Computed values

Within HSE06 hybrid DFT, In on Si's site next to Zn on Si's site in diamond cubic Si (Fd-3m) (net spin 1 μB at charge 0 and 0 μB at charge -1) is found to have a (0/-1) thermodynamic transition level above the valence band edge of 0.24 eV and a (0/-1) thermodynamic transition level below the conduction band edge of 0.90 eV.